Calculated properties

compound; space group; functional; result
K2NiF4-type Rb2MgF4; I4/mmm; r2SCAN; electronic permittivity by r2SCAN 2.09
Al2CrBO6; P1; r2SCAN+U; theoretical least direct gap 3.22 eV